Calculated properties

crystal; symmetry; functional; remark; E_form [eV/atom]; observed
HgMg3TeSe3; Amm2, No. 38; DFT-LDA; -; -0.89; -
InAl5Sb6; C222, No. 21; DFT-LDA; -; -0.18; -
ZrTaSnSe6; P3m1, No. 156; SOGGA; doubtful: it includes the strain energy of another functional's geometry; -0.78; -
zinc tin arsenide; R3m, No. 160; DFT (PBEsol); -; -0.12; ZnSnAs2 (I-42d): formation enthalpy = -58.6 kJ/mol
KLiTe; P-6m2, No. 187; RPA@r2SCAN; doubtful: it includes the strain energy of another functional's geometry; -1.20; -
Cd3PClI2; Pm, No. 6; DFT (r2SCAN); -; -0.72; -
InGa3As2SbP; Pm; SCAN; doubtful: it includes the strain energy of another functional's geometry; -0.26; -
Hf2Ti4CN3; C2, No. 5; r2SCAN+SOC; -; -1.51; -
ordered Cd1.5Zn0.5Au; P4/mmm, No. 123; PET-OMAD-S (machine-learned potential); -; -0.11; -
Y2ZnSi; Amm2, No. 38; r2SCAN+SOC; -; -0.68; -
silver indium sulfide; Pmn21, No. 31; PET-OMAD-S (machine-learned potential); -; -0.36; -
BaMgSe2; R3m, No. 160; DFT-LDA; -; -1.66; -